PBEsol on HSE06 geometries gives Tc_In in cubic In2O3 (charge +2, spin 1, on the In site with 6 O at a mean 2.19 Å, about C2 symmetry, nucleus: In with 6 O at 2.12 to 2.36 Å, 3.87 Å from the atom with the most spin, mean of 2 alike) (remark: the isotropic part lacks core polarization) an A_iso(¹¹⁵In) of 2.62 MHz and a ¹¹⁵In dipolar hyperfine coupling T (A∥ = A_iso + 2T) of 1.01 MHz. DD-PBE0 on HSE06 geometries predicts that Li on Zn's site next to Zn on Ga's site in InGaZnO4 (P2/m) (Ga and Zn ordered in rows, charge -1, spin 1/2, about C1 symmetry, nucleus: In with 6 O at 2.14 to 2.25 Å, 3.11 Å from the atom with the most spin) (remark: the isotropic part lacks core polarization) has an A_iso(¹¹⁵In) of -20.6 MHz and a ¹¹⁵In dipolar hyperfine coupling T (A∥ = A_iso + 2T) of -0.43 MHz.